First-principles data

| Formula | Symmetry | Case | Functional | Remark | Result |
|---|---|---|---|---|---|
| Cr4WHf | #216 | - | r²SCAN | - | average DOS within approximately ±0.4 eV of the Fermi level 0.972 states/eV per atom |
| wolframite-type gallium tantalate | #13 | platinum at the gallium position, 12.5% Pt doping | r²SCAN | - | M_tot per cell 1 μB; maximum local spin moment 0.540 μB |
| GaFe5 | #12 | (1 0 0) facet, slab thickness = 6.9 Å | r²SCAN | - | surface energy per unit area 2.46 J/m^2 |
| Sc2Zn3Si | Fmmm | neutral Zn vacancy (site 1 of 2), 36-atom cell, from the pure elements | r²SCAN | - | ΔEf 1.38 eV |
| Ba2ZnO3 | C2/c | Na substituting for Ba (site 2 of 2), 1 in 8 | r²SCAN | - | unit-cell parameter a 5.751 Å; unit cell dimension b 11.32 Å; lattice parameter c 12.58 Å; average bond length at the dopant site (6 nearest neighbors) 2.713 Å; ΔV/V (per-atom volumes) -2.201 % |
| AlGa2Co3 | #123 | - | PET-OMat-S (machine-learned potential) | - | V/N 11.8 Å3/atom |
| AgLuBaS3 | #63 | - | HSE06 | - | median optical excitation energy 6.353 eV |
| indium disilicate (In2Si2O7) | #12 | platinum at the indium position, 1-in-6 replacement | LDA | doubtful: it includes the strain energy of another functional's geometry | ΔE_sub 5.12 eV |
| Pt2Ta3ZrGe4 | #8 | - | r²SCAN | - | formation enthalpy -0.45 eV/atom |
| CaBa5 | #38 | - | LDA | - | calculated electronic band gap 0.00 eV |
| discandium carbide (Sc2C) | #164 | (11-20) facet, slab thickness = 9.9 Å | SOGGA | doubtful: it includes the strain energy of another functional's geometry | surface energy per unit area 1.75 J/m^2 |
| GaAgV4C2 | #187 | (11-20) facet, slab thickness = 7.2 Å | PBEsol | - | average DOS within approximately ±0.2 eV of the Fermi level 0.877 states/eV per atom |
| IrZrSi | - | (100) thin film, ≈13-Å-thick layer | r²SCAN | - | average DOS within approximately ±0.2 eV of the Fermi level 0.603 states/eV per atom |
| SnPtMg2 | #194 | - | PBEsol | - | minimum optical phonon frequency ω_min at the Γ point (imaginary modes negative) 48.16 1/cm |
| arsenopyrite-type iridium pernitride | - | silicon at the iridium position, 1-in-12 replacement | MACE-MPA-0 (machine-learned potential) | doubtful | ΔE_sub -1.30 eV |
| Pb2SrO2Cl2 | #12 | 2D form, 3 ML | r2SCAN+rVV10 | - | energy of cleavage 0.33 J/m^2 |